{"formula": "KLiFe2Si4O12", "sg": "C2", "xc": "r²SCAN+U", "atomic volume [Å3/atom]": 11.0}
{"formula": "Li3Co3Ti6O16", "sg": "P21", "xc": "DFT (r2SCAN)", "atomic volume [Å3/atom]": 10.4}